{"compound": "NiRhSn₄", "space_group": "P4/mmm", "method": "r²SCAN", "number of 3d electrons per nickel atom in filled states": 8.9, "E_F-referenced center of mass of the occupied Ni 3d partial DOS [eV]": -2.18, "number of 4d electrons per rhodium atom in filled states": 8.5, "E_F-referenced center of mass of the occupied Rh 4d partial DOS [eV]": -2.87, "number of 5s electrons per tin atom in filled states": 1.4, "E_F-referenced center of mass of the occupied Sn 5s partial DOS [eV]": -7.85}
{"compound": "Ca3Au3In", "space_group": "Pnma", "method": "r²SCAN", "worst-axis resistivity scaling figure of merit ρ_0 × λ [×10⁻¹⁶ Ω m²]": 57.4}
{"compound": "K₄ReN₃", "space_group": "C2/c", "method": "r²SCAN", "distance between the nearest rhenium and nitrogen atoms [Å]": 1.80, "distance between the nearest potassium and nitrogen atoms [Å]": 2.73}
{"compound": "Ba3(CN2)2", "space_group": "Immm", "method": "r²SCAN", "C11 [GPa]": 79.5, "C12 [GPa]": 33.4, "C13 [GPa]": 18.3, "C22 [GPa]": 73.2, "C23 [GPa]": 21.5, "C33 [GPa]": 84.1}
{"compound": "LaAl3", "space_group": "P63/mmc", "method": "r²SCAN", "free-carrier plasma energy without interband screening [eV]": 3.33, "lowest principal unscreened plasma frequency [eV]": 3.13, "lowest plasmon energy [eV]": 13.43, "−ε_1/ε_2 at 633 nm": 0.43, "opaque-surface solar absorptance α_sol [%]": 31, "light transmittance τ_v of a 10 nm layer [%]": 18}
{"compound": "Sc₃Pt₄Al₇", "space_group": "C2/m", "method": "r²SCAN", "C44 [GPa]": 73.2, "C55 [GPa]": 31.0, "C66 [GPa]": 45.5, "C15 [GPa]": -13.0, "C25 [GPa]": -0.4, "C35 [GPa]": -0.7}
{"compound": "Sc₄Mn₂Cu₃C₃", "space_group": "C2/c", "method": "r²SCAN", "Sc 3d partial density of states at the Fermi level per eV per Sc atom": 0.41, "Mn 3d partial density of states at the Fermi level per eV per Mn atom": 0.36, "Cu 3d partial density of states at the Fermi level per eV per Cu atom": 0.059, "C 2p partial density of states at the Fermi level per eV per C atom": 0.17}
{"compound": "Sc₃PdSn₃", "space_group": "C2/m", "system": "119Sn Mössbauer resonance", "method": "r²SCAN", "⟨δ⟩ relative to CaSnO₃ or SnO₂ [mm/s]": 1.80}